{"formula": "Na3Mg2IrO6", "sg": "C2/m", "xc": "r²SCAN", "nearest neighbours (Ir–O) [Å]": 1.95, "nearest neighbours (Mg–O) [Å]": 2.08, "nearest neighbours (Na–O) [Å]": 2.32}
{"formula": "Pt₂CeLaSb₂", "sg": "P3m1, #156", "xc": "r2SCAN+rVV10", "nearest neighbours (Pt–Sb) [Å]": 2.65, "nearest neighbours (Ce–Pt) [Å]": 3.16, "nearest neighbours (La–Pt) [Å]": 3.22}
{"formula": "Np₃MnRb₂S₈", "sg": "R3m, #160", "xc": "r2SCAN+rVV10", "nearest neighbours (Mn–S) [Å]": 2.60, "nearest neighbours (Np–S) [Å]": 2.68, "nearest neighbours (Rb–S) [Å]": 3.08}
{"formula": "Ta2VC2", "sg": "R-3m", "xc": "r²SCAN", "nearest neighbours (Ta–C) [Å]": 2.14, "nearest neighbours (V–C) [Å]": 2.14}
{"formula": "Cu2Br13", "sg": "P-1", "xc": "r2SCAN+rVV10", "nearest neighbours (Cu–Br) [Å]": 2.35, "nearest neighbours (Br–Br) [Å]": 2.43}
{"formula": "PdCo₈", "sg": "I4/mmm, #139", "xc": "r²SCAN", "nearest neighbours (Co–Co) [Å]": 2.43, "nearest neighbours (Co–Pd) [Å]": 2.56}
{"formula": "Y2NiRu", "sg": "Fm-3m", "xc": "r²SCAN", "nearest neighbours (Y–Ni) [Å]": 2.93, "nearest neighbours (Y–Ru) [Å]": 2.93}
{"formula": "Pt₆FeMg", "sg": "P4/mmm, #123", "xc": "r²SCAN", "nearest neighbours (Fe–Pt) [Å]": 2.73, "nearest neighbours (Pt–Pt) [Å]": 2.73, "nearest neighbours (Mg–Pt) [Å]": 2.77}
{"formula": "GaAg₃Mg₄", "sg": "P4/mmm, #123", "xc": "r²SCAN", "nearest neighbours (Mg–Ag) [Å]": 2.86, "nearest neighbours (Mg–Ga) [Å]": 2.89}
{"formula": "C₁₁H₁₄N₂O₆S", "sg": "P2₁, #4", "xc": "r2SCAN+rVV10", "nearest neighbours (H–N) [Å]": 1.01, "nearest neighbours (H–O) [Å]": 1.02, "nearest neighbours (C–H) [Å]": 1.08, "nearest neighbours (C–O) [Å]": 1.22, "nearest neighbours (C–C) [Å]": 1.38, "nearest neighbours (O–S) [Å]": 1.44}
{"formula": "Mg₂Ca₃Ba", "sg": "P4/mmm, #123", "xc": "r²SCAN", "nearest neighbours (Ca–Mg) [Å]": 3.45, "nearest neighbours (Ba–Ba) [Å]": 4.02}
{"formula": "RuCrSrP₂", "sg": "I-4m2, #119", "xc": "r²SCAN", "nearest neighbours (Cr–P) [Å]": 2.34, "nearest neighbours (Ru–P) [Å]": 2.34, "nearest neighbours (Sr–P) [Å]": 3.29}